{"formula": "Mg₁₅Si", "sg": "P-6m2", "case": "neutral Mg-site vacancy (VMg) (site 4 of 5), 48-atom simulation cell", "xc": "HSE03", "density of states within about 0.4 eV of the Fermi level [states/eV per atom]": 0.361}
{"formula": "YTaCo₄B₄", "sg": "P4/mmm", "case": "neutral B-site vacancy (VB) (5-fold site), 40-atom simulation cell", "xc": "HSE06 hybrid DFT", "density of states within about 0.4 eV of the Fermi level [states/eV per atom]": 0.360}
{"formula": "Nb₃MoN₄", "sg": "P-6m2", "xc": "r2SCAN+SOC", "density of states within about 0.4 eV of the Fermi level [states/eV per atom]": 0.318}
{"formula": "NbMoN2", "sg": "P-31m", "xc": "v2-sregTM", "density of states within about 0.4 eV of the Fermi level [states/eV per atom]": 0.435}
{"formula": "Ta4NbMo2C7", "sg": "Cm", "xc": "optB88-vdW", "density of states within about 0.4 eV of the Fermi level [states/eV per atom]": 0.406}
{"formula": "Ti₂NbMo₅", "sg": "I4/mmm", "case": "Zr dopant on a Nb site (ZrNb), substituted fraction x = 1/4", "xc": "r2SCAN+SOC", "density of states within about 0.4 eV of the Fermi level [states/eV per atom]": 1.023}
{"formula": "Ba₂IrCuO₆", "sg": "Fm-3m", "case": "Ni dopant on a Cu site (NiCu), substituted fraction x = 1/4", "xc": "r2SCAN meta-GGA", "remark": "doubtful", "density of states within about 0.4 eV of the Fermi level [states/eV per atom]": 0.276, "net spin moment of the cell [μB]": 17, "largest spin moment on one atom [μB]": 1.764}
{"formula": "Ta₂Sn₂S₇Se", "sg": "P3m1", "xc": "DFT-LDA", "density of states within about 0.4 eV of the Fermi level [states/eV per atom]": 0.306}
{"formula": "HfFePd6", "sg": "P63/mmc", "case": "Au substituting for Pd (site 2 of 2), 1 in 24", "xc": "r2SCAN+rVV10", "density of states within about 0.4 eV of the Fermi level [states/eV per atom]": 0.441, "spin polarisation near the Fermi level [%]": -28.22, "net spin moment of the cell [μB]": 17.06, "largest spin moment on one atom [μB]": 3.675}
{"formula": "YAsTe", "sg": "P4/nmm", "xc": "DFT (PBEsol)", "density of states within about 0.4 eV of the Fermi level [states/eV per atom]": 0.325}
{"formula": "MgCu2O3", "sg": "Pmmn", "xc": "DFT-LDA", "density of states within about 0.4 eV of the Fermi level [states/eV per atom]": 0.363}
{"formula": "Ta₄SnC₂As", "sg": "P-6m2", "case": "neutral Ta self-interstitial (Taᵢ), 32-atom simulation cell", "xc": "optB88-vdW", "density of states within about 0.4 eV of the Fermi level [states/eV per atom]": 0.363}
{"formula": "Hf₃Zr₆N", "sg": "Cmc2₁", "xc": "DFT-LDA", "density of states within about 0.4 eV of the Fermi level [states/eV per atom]": 0.881}
{"formula": "AuSb", "sg": "Pnma", "xc": "DFT (PBEsol)", "density of states within about 0.4 eV of the Fermi level [states/eV per atom]": 0.385}
{"formula": "Pt₈PdCu₂", "sg": "C2/m", "xc": "r2SCAN+rVV10", "density of states within about 0.4 eV of the Fermi level [states/eV per atom]": 1.088}
{"formula": "BaRh2GaAs", "sg": "I4mm", "xc": "r2SCAN+SOC", "density of states within about 0.4 eV of the Fermi level [states/eV per atom]": 0.317}